First-principles data

At the r²SCAN level, Sr2Ag2TeSF2 (P4mm) shows a shear modulus of 27.4 GPa, a Young modulus of 71.1 GPa, a Poisson's ratio of 0.29, a crystal density of 5.88 g/cm^3, a B of 57.2 GPa and an elastic anisotropy index Aᵁ of 0.42. At the r²SCAN level, Ir₂CaB₂ (Fddd) shows an absorptive part ε2 of the interband dielectric function averaged from 800 to 2500 nm of 22. At the r²SCAN+rVV10 level, ZrScCa₂Sb₄ (P2/m) shows a bulk modulus of 57 GPa. At the r²SCAN level, NbMnAs (Pnma) shows an As 4p electron count per atom (filled states) of 3.7 and a centre of gravity of the occupied As 4p states with respect to the Fermi energy of -5.20 eV.